Calculated properties

When C20H16Br2 [P-1] is calculated with r²SCAN+rVV10, the energy offset between the first and second valence bands is 0.20 eV.
When NO2BiF6 [Cmmm] is calculated with r²SCAN+rVV10, the energy offset between the first and second valence bands is 0.02 eV.
When AlCd2KF8 [P2/m] is calculated with r²SCAN, the energy offset between the first and second valence bands is 0.37 eV.
When BiEr3Na4S8 [R-3m] is calculated with r²SCAN, the energy offset between the first and second valence bands is 0.47 eV.
We ran r²SCAN on CdCuCsO2 [P2/c] and found that its energy offset between the first and second valence bands is 0.00 eV.
We ran r²SCAN+rVV10 on C12H16N6O6 [P21/c] and found that its energy offset between the first and second valence bands is 0.00 eV.
We ran r²SCAN on PbGaF5 [I4/m] and found that its energy offset between the first and second valence bands is 0.00 eV.
We ran r²SCAN on AlBaGeH [P3m1] and found that its energy offset between the first and second valence bands is 0.00 eV.
When La2TlSbO7 [Imma] is calculated with r²SCAN, the energy offset between the first and second valence bands is 0.40 eV.
We ran r²SCAN+rVV10 on Rb4GeBr6 [R-3c] and found that its energy offset between the first and second valence bands is 0.00 eV.
We ran r²SCAN on Ag2TiSiO5 [P4/nmm] and found that its energy offset between the first and second valence bands is 0.37 eV.
We ran r²SCAN on Ga2Ag2TeS3 [C2] and found that its energy offset between the first and second valence bands is 0.13 eV.
When SnMgP2O7 [P21/c] is calculated with r²SCAN, the energy offset between the first and second valence bands is 0.00 eV.
We ran r²SCAN on Ruddlesden–Popper Al2Dy2SrO7 and found that its energy offset between the first and second valence bands is 0.03 eV.
We ran r²SCAN+rVV10 on RaTl2O2 [R-3m] and found that its energy offset between the first and second valence bands is 0.78 eV.
When Cd2Cs3GeBr9 [P-3m1] is calculated with r²SCAN+rVV10, the energy offset between the first and second valence bands is 1.15 eV.
When CdLiRbTe2 [I-4m2] is calculated with r²SCAN+rVV10, the energy offset between the first and second valence bands is 0.00 eV.
We ran r²SCAN on RbKTl2O2 [Cm] and found that its energy offset between the first and second valence bands is 0.77 eV.
We ran r²SCAN+rVV10 on Sr3AsBrCl2 [P4/mmm] and found that its energy offset between the first and second valence bands is 0.00 eV.
When HfBiLiS4 [Imma] is calculated with r²SCAN, the energy offset between the first and second valence bands is 0.13 eV.
When C17H20AlNS [P-1] is calculated with r²SCAN+rVV10, the energy offset between the first and second valence bands is 0.00 eV.
When AuCs5P2 [P63/mmc] is calculated with r²SCAN+rVV10, the energy offset between the first and second valence bands is 0.06 eV.
We ran r²SCAN on InZnF5 [C2/c] and found that its energy offset between the first and second valence bands is 0.05 eV.
When C14H15ClN2OPd [P-1] is calculated with r²SCAN+rVV10, the energy offset between the first and second valence bands is 0.05 eV.